PBE run on vanadium dioxide(B) [C2/m], (001) slab, film thickness 6.2 Å finished: vacuum work function = 4.37 eV [observed: VO2 (P21/c): work function 4.81 eV]